LAK with a full core hole on r2SCAN geometries gives an O atom (of a hydroxyl; neighbours Zn at 2.02 Å (which has 4 O), Zn at 2.12 Å (4 O), In at 2.15 Å (5 O); H at 0.978 Å; 0.98 Å from the defect) at interstitial H (charge +1; as a hydroxyl; nearest metals Zn at 2.3 Å, Zn at 2.4 Å, In at 2.6 Å, Zn at 2.7 Å and Ga at 2.9 Å) in amorphous InGaZnO4 of low density (4.75 g/cm³) (remark: such values missed their lab check; a learned potential made the glass) a shift in the O K-edge absorption threshold with respect to the same atom without the defect of 2.53 eV and a ΔE_centroid (O K-edge XAS, relative to the same atom without the defect) of 0.99 eV.